formula	symmetry	system	theory	work function [eV]
SrMg₂PtSi(100) surface	I4mm	film thickness 6.6 Å	r2SCAN+D3(BJ)	3.55
PdSeI2	P-1	(010) surface, 6.3 Å film	HSE06	5.77
LaYAgAl(110) surface	F4̄3m	film thickness 10.4 Å	PBEsol	3.10
HfMoSi	P-62m	(10-10) surface, 18.2 Å film	HSE06	4.12
TaIr	P4/mmm	(110) surface, 10.1 Å film	r2SCAN	4.69
Mn₂Co₃Ge(101̄0) surface	P3̄m1	film thickness 3.5 Å	r2SCAN	4.28
RhCo2Pt	I-4m2	(100) surface, 3.7 Å film	HSE06	4.47
MgLaPd₂Al(100) surface	P4/nmm	film thickness 12.8 Å	HSE06	3.46
NiCu₄(110) surface	I4/m	film thickness 4.0 Å	r2SCAN+rVV10	4.54
TiTe4	-	(110) film, about 14 Å thick	HSE06	4.41
TiNbMnRu	F-43m	(110) surface, 4.3 Å film	PBEsol+SOC	4.36
Cu₅Al₂Si(100) surface	I4/mmm	film thickness 3.8 Å	LDA	4.68
Hf4CN3	P4/mmm	(110) surface, 9.1 Å film	r2SCAN	2.22
PtSnNb₂S₈	Pm	freestanding sheet, 2L	mBEEF	6.16
YRh2As2	P4/nmm	(100) surface, 4.2 Å film	HSE06	4.27
VNiGa(112̄0) surface	P6̄m2	film thickness 8.1 Å	PBEsol	4.79